Simulation summary

A neutral tin interstitial in GeSi6C6Sn (space group Cm, #8) (28-atom cell, from the pure elements) was studied in DFT (PBEsol), where its energy of formation equals 8.06 eV.

A neutral selenium vacancy (site 1 of 2) in La5PSe4 (space group I4/mmm, #139) (30-atom cell, from the pure elements) was studied in DFT (r2SCAN), where its energy of formation equals 5.12 eV.

A neutral Li interstitial in As2SSe2 (space group R-3m) (35-atom cell, from the pure elements) was studied in r2SCAN+D4 (remark: doubtful: it includes the strain energy of another functional's geometry), where its energy of formation equals -0.88 eV.

Within r2SCAN+rVV10, a neutral Sb-on-Pd antisite (12-fold site) in Pd6Sb2P (space group P31m) (27-atom cell, from the pure elements) is found to have an energy of formation of 1.66 eV.

Within DFT (PBEsol), a neutral Al vacancy (10-fold site) in Ag2Cu3Al8 (space group Cmmm) (26-atom cell, from the pure elements) is found to have an energy of formation of 1.31 eV.

A neutral La vacancy in LaPtInGa2 (space group P4/nmm) (30-atom cell, from the pure elements) was studied in hybrid DFT (HSE06) (remark: doubtful: it includes the strain energy of another functional's geometry), where its energy of formation equals 4.44 eV.

A neutral indium vacancy in InGeI3 (space group Cmcm, #63) (30-atom cell, from the pure elements) was studied in hybrid DFT (HSE06) (remark: doubtful: it includes the strain energy of another functional's geometry), where its energy of formation equals 1.48 eV.

A neutral palladium-on-platinum antisite (site 1 of 4) in Pt9Pd2Au (space group P4/mmm, #123) (24-atom cell, from the pure elements) was studied in hybrid DFT (HSE06) (remark: doubtful: it includes the strain energy of another functional's geometry), where its energy of formation equals -0.25 eV.

A neutral interstitial hydrogen atom in MgZnGe3O8 (space group Cm, #8) (26-atom cell, from the pure elements) was studied in DFT (PBEsol), where its energy of formation equals 1.35 eV.

Within hybrid DFT (HSE06), a neutral phosphorus vacancy (site 1 of 4) in InAl4P4Sb (space group R3m, #160) (40-atom cell, from the pure elements) (remark: doubtful: it includes the strain energy of another functional's geometry) is found to have an energy of formation of 2.85 eV.

A neutral selenium interstitial in CaMg5Se6 (space group C2/m, #12) (36-atom cell, from the pure elements) was studied in DFT-LDA (remark: doubtful: it includes the strain energy of another functional's geometry), where its energy of formation equals 1.68 eV.

A neutral N interstitial in Ba2Mg6Ge3 (space group P31m) (33-atom cell, from the pure elements) was studied in r2SCAN+rVV10, where its energy of formation equals -1.43 eV.

Within PET-OMAD-S (machine-learned potential), a neutral H interstitial in Ge4Si3 (space group I-4m2) (28-atom cell, Si-rich) is found to have an energy of formation of 1.30 eV.

A neutral carbon vacancy (site 3 of 3) in GaSi3C3N (space group Pm, #6) (32-atom cell, from the pure elements) was studied in optB86b-vdW (remark: doubtful: it includes the strain energy of another functional's geometry), where its energy of formation equals 4.72 eV.

Within r2SCAN+D3(BJ), a neutral tungsten vacancy (site 1 of 2) in NbW2MoS8 (space group Pmm2, #25) (24-atom cell, from the pure elements) is found to have an energy of formation of 6.55 eV.

A neutral zinc vacancy (site 3 of 3) in La2CuZn4Al3 (space group P-4m2, #115) (30-atom cell, from the pure elements) was studied in BLYP (remark: doubtful: it includes the strain energy of another functional's geometry), where its energy of formation equals 1.18 eV.

A neutral nickel vacancy (next to 4 Fe, 2 Ni, 2 Pd and 4 Pt) in Fe3Pt4PdNi4 (space group Pm, #6) (24-atom cell, from the pure elements) was studied in PET-OMat-S (machine-learned potential), where its energy of formation equals 1.45 eV.

Within r2SCAN+D3(BJ), a neutral cadmium vacancy (site 2 of 2) in Cd2HgS3 (space group P63mc, #186) (36-atom cell, from the pure elements) is found to have an energy of formation of 4.39 eV.

A neutral silver vacancy (next to 6 Ag and 6 Al) in Ag3Al5 (space group P2/m, #10) (32-atom cell, Ag-rich) was studied in SCAN+rVV10 (remark: doubtful: it includes the strain energy of another functional's geometry), where its energy of formation equals 0.87 eV.

Within DFT (PBEsol), a neutral yttrium interstitial in YRuIn5 (space group P4/mmm, #123) (28-atom cell, from the pure elements) is found to have an energy of formation of -0.33 eV.

A neutral gallium vacancy (site 3 of 8) in Ga8Se3S5 (space group P1, #1) (32-atom cell, from the pure elements) was studied in rVV10 (remark: doubtful), where its energy of formation equals 2.35 eV.

A neutral carbon vacancy (site 2 of 7) in Hf3Nb3TiC7 (space group Cm, #8) (42-atom cell, from the pure elements) was studied in DFT (r2SCAN), where its energy of formation equals -0.03 eV.

Within DFT-LDA, a neutral copper vacancy in a sheet of Cu2SnCl6 (36-atom cell, from the pure elements) (remark: doubtful: it includes the strain energy of another functional's geometry) is found to have an energy of formation of -0.04 eV.

A neutral Ge vacancy (site 2 of 13) in SnGe13 (space group P1) (28-atom cell, Sn-rich) was studied in hybrid DFT (HSE06) (remark: doubtful: it includes the strain energy of another functional's geometry), where its energy of formation equals 3.02 eV.

A neutral aluminum vacancy in AlSbSe4 (space group C2/m, #12) (36-atom cell, from the pure elements) was studied in rVV10 (remark: doubtful: it relaxed to a cell whose proportions differ from the given one's by over 8%), where its energy of formation equals 2.82 eV.

A neutral indium vacancy (site 1 of 4) in ZnIn5Te8 (space group C2, #5) (28-atom cell, from the pure elements) was studied in PET-OMat-S (machine-learned potential), where its energy of formation equals 1.10 eV.

A neutral oxygen vacancy (site 3 of 6) in La2YScO6 (space group Pm, #6) (30-atom cell, from the pure elements) was studied in hybrid DFT (HSE06) (remark: doubtful: it includes the strain energy of another functional's geometry), where its energy of formation equals 6.14 eV.

Within vdW-DF-C09, a neutral yttrium vacancy (next to 1 Ge, 2 S and 3 Se) in Y6Ge2Se3S (space group P-1, #2) (36-atom cell, from the pure elements) (remark: doubtful: it includes the strain energy of another functional's geometry) is found to have an energy of formation of 2.69 eV.

Within hybrid DFT (HSE06), a neutral rhodium vacancy (4-fold site) in Sr2Rh3AgSb4 (space group P-4m2, #115) (30-atom cell, from the pure elements) (remark: doubtful: it includes the strain energy of another functional's geometry) is found to have an energy of formation of 0.60 eV.

A neutral vanadium-on-hafnium antisite in Hf2V3Rh (space group R-3m, #166) (24-atom cell, from the pure elements) was studied in MS0 (remark: doubtful: it includes the strain energy of another functional's geometry), where its energy of formation equals 1.15 eV.

Within DFT (PBEsol), a neutral Li interstitial in wurtzite AlAs (space group P63mc) (48-atom cell, As-rich) is found to have an energy of formation of 0.43 eV.

A neutral phosphorus interstitial in InGa5Al2P8 (space group Pm, #6) (32-atom cell, from the pure elements) was studied in revTPSS (remark: doubtful: it includes the strain energy of another functional's geometry), where its energy of formation equals 3.25 eV.